Calculated properties

[hybrid DFT (HSE06)] Pd5P8S2 (space group P21/c): calculated energy gap = 1.32 eV
[GW (G0W0@r2SCAN)] Sb2O5 (antimonic oxide) (space group C2/c), start: r²SCAN: calculated energy gap = 2.67 eV; vs expt.: Sb2O5 (phase not stated): band gap = 3.0 eV (anodic passive film on the metal)
[DFT (r2SCAN)] PrTiN2 (space group Pmmn) (remark: 4f levels left out): calculated energy gap = 0.00 eV
[hybrid DFT (HSE06)] AgAuSiSe3 (space group P21/c): calculated energy gap = 1.99 eV
[GW (G0W0@r2SCAN)] SnSiSe4 (space group I-4), start: r²SCAN: calculated energy gap = 2.98 eV
[hybrid DFT (HSE06)] corundum (aluminum(III) oxide): calculated energy gap = 8.16 eV; vs expt.: band gap = 8.8 eV (α, direct)
[hybrid DFT (HSE06)] W5PtC4 (space group P-6m2): calculated energy gap = 0.00 eV
[HSE06 with spin-orbit coupling] TlAsSe2 (space group Cc): calculated energy gap = 1.15 eV
[hybrid DFT (HSE06)] GeSb2Te4 (GST-124) (space group C2/m): calculated energy gap = 0.68 eV
[an optimally tuned hybrid] thortveitite-type scandium pyrosilicate: calculated energy gap = 7.97 eV
[HSEsol] CaTi2O5 (space group Cmcm): calculated energy gap = 4.09 eV
[GW (G0W0@r2SCAN)] NaGa3(N3)N3 (space group Pmn21): calculated energy gap = 3.78 eV